initially bare Si(100), with buckled dimers (p(2×2)), after adding 10.2 Cl per nm², one impact of a neutral 35 eV Ar atom, incident along the normal, aimed at a point 0.1 Å from the middle of the widest gap between the top atoms, on a line that passes 0.29 Å from Cl 1.1 Å below the top and 0.60 Å from Si 3.0 Å below the top, slab at 0 K, at the moment of the greatest force on the projectile; DFT (r2SCAN) (remark: not checked against measurements; one trajectory, not a mean); potential energy relative to the slab at rest and the projectile at infinity: 18.14 eV